First-principles data

According to r2SCAN meta-GGA, double perovskite barium indium tantalate has a shear modulus of 89 GPa and a Young's modulus E of 226 GPa. At the r2SCAN+rVV10 level, Ni3Te2 (space group P21/m) shows a shear modulus of 36 GPa and a Young's modulus E of 94 GPa. At the r2SCAN meta-GGA level, Ba₂MgAsP (space group Cmc2₁) shows a shear modulus of 23 GPa and a Young's modulus E of 57 GPa. According to r2SCAN meta-GGA, Zr₂CuAl₅ (space group Pbam) has a shear modulus of 88 GPa and a Young's modulus E of 210 GPa. At the r2SCAN meta-GGA level, YNiOs (space group Imma) shows a shear modulus of 64 GPa and a Young's modulus E of 170 GPa. According to r2SCAN meta-GGA, La₈GeP₅ (space group I4̄) has a shear modulus of 32 GPa and a Young's modulus E of 83 GPa. According to r2SCAN meta-GGA, ZrIrGe (space group Pnma) has a shear modulus of 98 GPa and a Young's modulus E of 252 GPa. At the r2SCAN meta-GGA level, CoGaGe2 (space group Cmcm) shows a shear modulus of 56 GPa and a Young's modulus E of 144 GPa. According to r2SCAN+rVV10, α-Ta2C (space group P-3m1) has a shear modulus of 152 GPa and a Young's modulus E of 385 GPa. At the r2SCAN meta-GGA level, NZP-type KHf₂(PO₄)₃ shows a shear modulus of 53 GPa and a Young's modulus E of 141 GPa. According to r2SCAN meta-GGA, HfTa₂N (space group P4/nmm) has a shear modulus of 84 GPa and a Young's modulus E of 225 GPa. At the r2SCAN meta-GGA level, zinc silicate-II shows a shear modulus of 47 GPa and a Young's modulus E of 127 GPa.